PBE0-D3(BJ) run on gaseous SiH3OCH(CH3)2 finished: shortest C-H distance = 1.090 Å, longest C-H distance = 1.10 Å, C-C distance = 1.51 Å, C-O distance = 1.42 Å, Si-O distance = 1.64 Å, shortest Si-H distance = 1.480 Å
r²SCAN+rVV10 run on bare monoclinic HfO2(-111), band of the Mo-O stretch of O bonded to two Hf and Mo (one mode per cell) at the reacting site after the step MoO2Cl2 → MoO2Cl* + Cl*, 1.3 nm² cell (remark: such values missed their lab check in r2SCAN+rVV10; the product may have lower forms) finished: harmonic wavenumber = 716 cm-1
r²SCAN run on amorphous mixed oxide of indium, gallium and zinc in the atomic proportions 4:1:1, Ga atom (bonded to 4 O at 1.82 to 1.90 Å), pristine, quenched model 3 (remark: such values missed their lab check; a learned potential made the glass) finished: quadrupole coupling C_Q of ⁷¹Ga = 16.2 MHz, field-gradient asymmetry η = 0.21
rev-vdW-DF2 run on OH on the mixed silicon/titanium-terminated Ti5Si3 (0001) surface (remark: the program warned about an electronic state) finished: shortest bond from adsorbate O to surface Ti = 2.12 Å, O-H bond length within the adsorbate = 0.97 Å
transition-state theory on r²SCAN-D4//PBE0-D3(BJ) run on gas-phase reaction MoCl4 + H2 → MoHCl3 + HCl (remark: not checked against measurements; oxidative addition wasn't searched) finished: log10 of the rate per molecule in s⁻¹ under 100 Pa of the co-reactant (200 °C) = -8.7, log10 of the rate per molecule in s⁻¹ under 100 Pa of the co-reactant (300 °C) = -6.3, log10 of the rate per molecule in s⁻¹ under 100 Pa of the co-reactant (400 °C) = -4.6
ωB97M-V//ωB97X-D3(BJ) run on gaseous CH3CCHC(O)CH3 (remark: not checked against measurements) finished: adiabatic ionization energy = 7.38 eV
ωB97M-V/SMD//B3LYP-D4 run on the intermediate in the aqueous cleavage of the Zn-O bond of Zn(OH)(H2O)2-OIn(OH)2(H2O) (a cluster model of an oxide of In, Ga, Zn or Sn, such as IGZO or ITO) by HF, 3 further explicit waters, etchant at 1 mol/L, a path on which the metal first binds the new group; at this point: with the bond whole and a new group other than water on the metal finished: Zn-O Wiberg bond order (bond to the leaving group) = 0.15, intrinsic atomic orbital charge on the central Zn = 1.57 e, intrinsic atomic orbital charge on the leaving O = -1.03 e, Zn-F Wiberg bond order (new bond) = 0.18
RPBE//r²SCAN+rVV10 run on (2×1) Si(100) with H on every dimer atom, one each, after 1.7 nm⁻² of the H is displaced by Br, 1.18 nm² surface cell (remark: r2SCAN+rVV10 missed its lab check on level shifts) finished: shift of the vacuum level from the unmodified surface (against the potential deep in the slab) = 0.36 eV